formula & symmetry & system & theory & remark & result \\
\hline
Ta2Nb2BC & P-3m1 & (10-10) surface, 8.1 Å film & rev-vdW-DF2 & - & density of states within about 0.2 eV of the Fermi level 0.785 states/eV per atom \\
monoclinic HfO2 & P21/c, no. 14 & neutral H in an interstitial position, 24-site supercell, μ_O at the O-rich limit & RPBE & doubtful: it includes the strain energy of another functional's geometry & formation energy 2.8 eV \\
W2GeSi3 & Amm2 & - & r²SCAN+D3(BJ) & - & density of states within about 0.4 eV of the Fermi level 0.135 states/eV per atom \\
GeSi2C2Sn(010) slab & Cm, no. 8 & 5.1 Å slab & vdW-DF-C09 & - & calculated band gap 0.0 eV \\